DFT results

With r²SCAN+rVV10 with HSE06 band edges, we obtain for Ir(001) on LaOBr(001) (matlockite structure) an E_c − E_F at the interface of 1.88 eV. With r²SCAN+rVV10 with HSE06 band edges, we obtain for InSe(0001) [P-6m2] covered by hexagonal NbSi2(0001) (remark: this method failed a lab check: a barrier's change between two metals on one substrate) an E_c − E_F at the interface of -0.128 eV and an E_F − E_v at the interface of 1.23 eV. With r²SCAN+rVV10 with HSE06 band edges, we obtain for ML PtS2 contacted by Pb(111) (remark: this method failed a lab check: a barrier's change between two contacts, against spectra) an E_c − E_F at the interface of 0.790 eV and an E_F − E_v at the interface of 1.86 eV. With r²SCAN+rVV10 with HSE06 band edges, we obtain for ML GaSe contacted by Sb(0001) (remark: this method failed a lab check: a barrier's change between two contacts, against spectra) an E_c − E_F at the interface of 0.822 eV and an E_F − E_v at the interface of 2.17 eV.